Simulation summary

With r2SCAN, we obtain for TiPdBi in I4/mmm, No. 139 a 3d-projected electron count per Ti site in the occupied bands of 2.9, a mean energy of the filled titanium 3d states measured from the Fermi level of -1.77 eV, a 4d-projected electron count per Pd site in the occupied bands of 9.3, a mean energy of the filled palladium 4d states measured from the Fermi level of -3.36 eV, a 6s-projected electron count per Bi site in the occupied bands of 1.8 and a mean energy of the filled bismuth 6s states measured from the Fermi level of -10.98 eV.
Calculations on Sr2Pd6GaSn in C2/m, No. 12 with r2SCAN yield a 4d-projected electron count per Pd site in the occupied bands of 9.5, a mean energy of the filled palladium 4d states measured from the Fermi level of -2.79 eV, a 4s-projected electron count per Ga site in the occupied bands of 1.3, a mean energy of the filled gallium 4s states measured from the Fermi level of -6.75 eV, a 4p-projected electron count per Ga site in the occupied bands of 2.3 and a mean energy of the filled gallium 4p states measured from the Fermi level of -2.72 eV.
With r2SCAN, we obtain for Cu2Si2As3P in C2 a 3d-projected electron count per Cu site in the occupied bands of 9.6, a mean energy of the filled copper 3d states measured from the Fermi level of -3.00 eV, a 3p-projected electron count per Si site in the occupied bands of 2.5, a 4s-projected electron count per As site in the occupied bands of 1.6, a mean energy of the filled arsenic 4s states measured from the Fermi level of -11.07 eV and a 4p-projected electron count per As site in the occupied bands of 3.7.
With r2SCAN, we obtain for In(SeO4)F in C2/m, No. 12 a 5s-projected electron count per In site in the occupied bands of 0.5, a band center ε_5s − E_VBM of occupied In states of -5.69 eV, a 5p-projected electron count per In site in the occupied bands of 0.7, a band center ε_5p − E_VBM of occupied In states of -3.99 eV, a 4p-projected electron count per Se site in the occupied bands of 1.4 and a band center ε_4p − E_VBM of occupied Se states of -5.18 eV.
With r²SCAN+rVV10, we obtain for Rb2PdBr2Cl2 in Cmmm, No. 65 a 3p-projected electron count per Cl site in the occupied bands of 5.6 and a band center ε_3p − E_VBM of occupied Cl states of -2.41 eV.
With r2SCAN, we obtain for ordered K1.5Na0.5OsO4 in P-3m1, No. 164 a 3p-projected electron count per K site in the occupied bands of 6.0, a band center ε_3p − E_VBM of occupied K states of -13.90 eV, a 5d-projected electron count per Os site in the occupied bands of 5.1, a band center ε_5d − E_VBM of occupied Os states of -6.13 eV, a 2p-projected electron count per O site in the occupied bands of 4.9 and a band center ε_2p − E_VBM of occupied O states of -4.60 eV.
With r2SCAN, we obtain for TbPtSb in F-43m, No. 216 a 5d-projected electron count per Tb site in the occupied bands of 2.2, a band center ε_5d − E_VBM of occupied Tb states of -3.01 eV, a 5d-projected electron count per Pt site in the occupied bands of 9.0, a band center ε_5d − E_VBM of occupied Pt states of -3.78 eV, a 5s-projected electron count per Sb site in the occupied bands of 1.6 and a band center ε_5s − E_VBM of occupied Sb states of -10.11 eV.
With r2SCAN, we obtain for FrTa(AsO4)2 in C2/m, No. 12 a 5d-projected electron count per Ta site in the occupied bands of 2.3, a band center ε_5d − E_VBM of occupied Ta states of -4.16 eV, a 4s-projected electron count per As site in the occupied bands of 0.5, a band center ε_4s − E_VBM of occupied As states of -8.49 eV, a 4p-projected electron count per As site in the occupied bands of 1.2 and a band center ε_4p − E_VBM of occupied As states of -4.53 eV.
Calculations on Ba4MgIn2 in R-3m, No. 166 with r2SCAN yield a 5p-projected electron count per Ba site in the occupied bands of 6.0, a mean energy of the filled barium 5p states measured from the Fermi level of -14.26 eV, a 5s-projected electron count per In site in the occupied bands of 1.7, a mean energy of the filled indium 5s states measured from the Fermi level of -4.91 eV, a 5p-projected electron count per In site in the occupied bands of 3.4 and a mean energy of the filled indium 5p states measured from the Fermi level of -0.73 eV.
Calculations on Na2Cu(SO4)2·2H2O in P21/c, No. 14 with r²SCAN+U yield a 3d-projected electron count per Cu site in the occupied bands of 9.2, a band center ε_3d − E_VBM of occupied Cu states of -3.20 eV, a 1s-projected electron count per H site in the occupied bands of 0.4, a band center ε_1s − E_VBM of occupied H states of -7.50 eV, a 3p-projected electron count per S site in the occupied bands of 1.2 and a band center ε_3p − E_VBM of occupied S states of -6.03 eV.
With r²SCAN+rVV10, we obtain for PdAu2Sb6 in P-31m, No. 162 a 5p-projected electron count per Sb site in the occupied bands of 3.3 and a mean energy of the filled antimony 5p states measured from the Fermi level of -3.42 eV.
Calculations on La4IrPt in C2/c, No. 15 with r2SCAN yield a 5d-projected electron count per Pt site in the occupied bands of 8.8 and a mean energy of the filled platinum 5d states measured from the Fermi level of -3.76 eV.